At the r2SCAN level, amorphous Ge28As22Sb5Te45 (remark: a learned potential made the glass) shows a DC dielectric constant of 19.9.
At the r2SCAN level, Co72Ta20Ga8 glass (remark: a learned potential made the glass) shows a density ρ of 11.18 g/cm3, a mean number of nearest neighbours of 12.4, a bond length averaged over all bonds of 2.607 Å and an energy of formation ΔEf of 0.0241 eV atom⁻¹.
According to r2SCAN with HSE06's shift, amorphous Ge25S25Se25Te25 (remark: a learned potential made the glass) has an index of refraction (n) for 1550 nm light of 2.754.
At the a learned potential level, amorphous Sb24Ge11.5Se38.1S26.4 shows a density ρ of 4.268 g/cm3 and an atomic density of 33.77 atoms/nm³.
According to r2SCAN+rVV10, amorphous H50C40O5Si5 (mass density 1.916 g cm⁻³) (remark: a learned potential made the glass) has a Young's modulus of 90.4 GPa, a bond length averaged over all bonds of 1.588 Å, an energy of formation ΔEf of -0.182 eV atom⁻¹ and a hydrostatic stress (compression positive) of 8.2 GPa.
According to r2SCAN+rVV10, amorphous As5Se70Te25 (remark: a learned potential made the glass) has a density ρ of 4.671 g/cm3, a Young's modulus of 13.1 GPa, a mean number of nearest neighbours of 2.10, a bond length averaged over all bonds of 2.493 Å and an energy of formation ΔEf of 0.0901 eV atom⁻¹.
According to r2SCAN with HSE06's shift, amorphous Hf0.85Si0.15O0.8N0.8 (remark: a learned potential made the glass) has a theoretical band gap energy by the Tauc method of 3.44 eV and an index of refraction (n) for 633 nm light of 2.394.
At the r2SCAN level, amorphous Zn71Si29 oxide (remark: a learned potential made the glass) shows a DC dielectric constant of 9.42.
According to r2SCAN+D3, amorphous Ge19Ga13Te68 (remark: a learned potential made the glass) has a per-atom formation energy of -0.0564 eV atom⁻¹.
At the r2SCAN with HSE06's shift level, amorphous Sb28Ge14Se58 (remark: a learned potential made the glass) shows an index of refraction (n) for 1550 nm light of 3.115.
According to r2SCAN, amorphous Sb21Ge13Ag5Se61 (remark: a learned potential made the glass) has a DC dielectric constant of 18.4.
According to r2SCAN, amorphous Si53Al34Ca13 oxynitride with 40% N (remark: a learned potential made the glass) has a DC dielectric constant of 9.19.